PtVO4 [#109] by TASK (remark: not the ground state; doubtful) => mh* (harmonic average over directions) 1.167 mₑ
TiLiNO [#187] by TASK => mh* (harmonic average over directions) 1.159 mₑ